[r2SCAN with HSE06 band edges] Y3Si5 on BeTe(110) (remark: this method failed a lab check: a barrier's change between two contacts on one III–V crystal; this method failed a lab check: a barrier's change between two nitrides or other such compounds on Si or Ge): n-SBH = 1.86 eV, p-SBH = 0.55 eV
[r2SCAN+rVV10 with HSE06 band edges] MoS2 monolayer supported on Cr (100) (remark: the sheet didn't stay whole; this method failed a lab check: a barrier's change between two contacts, against spectra): n-SBH = 0.992 eV, p-SBH = 1.086 eV
[r2SCAN with HSE06 band edges] Gd on ZnTe(110) (remark: this method failed a lab check: a barrier's change between two contacts on one III–V crystal; this method failed a lab check: a barrier's change between two nitrides or other such compounds on Si or Ge; 4f levels left out): n-SBH = 0.70 eV, p-SBH = 1.26 eV
[r2SCAN with HSE06 band edges] HfRh/Ge (111) metal-semiconductor junction (remark: this method failed its lab check): n-SBH = 0.69 eV, p-SBH = -0.03 eV
[r2SCAN with HSE06 band edges] Yb3Ge5/InGaP2 (001) metal-semiconductor junction (remark: this method failed a lab check: a barrier's change between two contacts on one III–V crystal; this method failed a lab check: a barrier's change between two nitrides or other such compounds on Si or Ge): n-SBH = 0.27 eV, p-SBH = 1.47 eV
[r2SCAN with hybrid band edges] amorphous Zr0.9Si0.1O1.22N0.52 on 4H-SiC (remark: a learned potential made the glass; this method failed a lab check: barrier for electrons): conduction-band offset ΔE_c (insulator minus the semiconductor) = -0.19 eV
[r2SCAN+rVV10 with HSE06 band edges] Cu(111) on ZrO2(210) (polar orthorhombic hafnia structure): n-SBH = 2.06 eV [measured: Cu on ZrO2: Schottky barrier for electrons = 3.25 eV (ALD film on (100) Si, internal photoemission)]
[r2SCAN with HSE06 band edges] Sc3CoC4/AlGaN2 (000-1) metal-semiconductor junction (remark: this method failed its lab check): n-SBH = 2.20 eV, p-SBH = 1.99 eV
[r2SCAN+rVV10 with HSE06 band edges] cubic Li3Sb (100) covered by cubic ZrN (100) (remark: this method failed a lab check: a barrier's change between two metals on one substrate): n-SBH = 0.15 eV, p-SBH = 0.88 eV
[r2SCAN+rVV10 with HSE06 band edges] cubic BN (110) covered by cubic Co2MnGe (111) (remark: this method failed a lab check: a barrier's change between two metals on one substrate): n-SBH = 2.96 eV, p-SBH = 2.83 eV
[r2SCAN with HSE06 band edges] Ba/Cd2SeTe (001) metal-semiconductor junction (remark: this method failed a lab check: a barrier's change between two contacts on one III–V crystal; this method failed a lab check: a barrier's change between two nitrides or other such compounds on Si or Ge): n-SBH = -0.23 eV, p-SBH = 1.33 eV
[r2SCAN with HSE06 band edges] ZrSi2 on BP(001) (remark: this method failed a lab check: a barrier's change between two contacts on one III–V crystal; this method failed a lab check: a barrier's change between two nitrides or other such compounds on Si or Ge): n-SBH = 1.37 eV, p-SBH = 0.58 eV
[r2SCAN+rVV10 with HSE06 band edges] I4/mmm MoSi2(110) on P-3m1 Mg3Sb2(0001) (remark: this method failed a lab check: a barrier's change between two metals on one substrate): n-SBH = 0.19 eV, p-SBH = 0.33 eV
[r2SCAN+rVV10 with HSE06 band edges] P4/mmm MnIr(112) on F-43m ZnS(110) (remark: this method failed a lab check: a barrier's change between two metals on one substrate): n-SBH = 1.63 eV, p-SBH = 1.78 eV
[r2SCAN+rVV10 with HSE06 band edges] Ti(0001) on ZrO2(210) (polar orthorhombic hafnia structure): n-SBH = 1.21 eV
[r2SCAN with HSE06 band edges] TiNi/GaN (000-1) metal-semiconductor junction (remark: this method failed its lab check): n-SBH = 0.33 eV, p-SBH = 2.82 eV
[r2SCAN with HSE06 band edges] Ti4P3/AlN (0001) metal-semiconductor junction (remark: this method failed its lab check): n-SBH = 2.48 eV, p-SBH = 3.13 eV
[r2SCAN+rVV10 with HSE06 band edges] tetragonal zirconia-structured HfO2 (001) with a Cu (001) overlayer: n-SBH = 1.71 eV
[r2SCAN with HSE06 band edges] Ag/GaN (10-10) metal-semiconductor junction (remark: this method failed its lab check): n-SBH = 1.26 eV, p-SBH = 1.89 eV [measured: Ag on GaN: Schottky barrier for electrons = 0.9 eV ((0001) face, laterally homogeneous, image-force corrected, I/V)]
[r2SCAN+rVV10 with HSE06 band edges] cubic ZnAl2S4 (110) covered by hexagonal MnSb (10-10) (remark: this method failed a lab check: a barrier's change between two metals on one substrate): n-SBH = 0.89 eV, p-SBH = 2.53 eV
[r2SCAN with HSE06 band edges] In/ZnTe (110) metal-semiconductor junction (remark: this method failed a lab check: a barrier's change between two contacts on one III–V crystal; this method failed a lab check: a barrier's change between two nitrides or other such compounds on Si or Ge): n-SBH = 0.98 eV, p-SBH = 0.98 eV [measured: In on ZnTe: Schottky barrier for holes = 1 eV (film, 1e+18 carriers per cm³, p-type, N-doped, diode ideality factor near 2, capacitance-voltage)]
[r2SCAN with HSE06 band edges] Ta2Ni/α-Ga2O3 (0001) metal-semiconductor junction (remark: this method failed its lab check): n-SBH = -0.01 eV, p-SBH = 4.63 eV
[r2SCAN+rVV10 with HSE06 band edges] Cmce Ga(001) on P-3m1 MgBr2(0001) (remark: this method failed a lab check: a barrier's change between two metals on one substrate): n-SBH = 1.56 eV, p-SBH = 3.90 eV
[r2SCAN+rVV10 with HSE06 band edges] Pm-3m ZrRh3(110) on P-4m2 AlGaAs2(100) [zincblende (110)] (remark: this method failed a lab check: a barrier's change between two metals on one substrate): n-SBH = 0.93 eV, p-SBH = 0.82 eV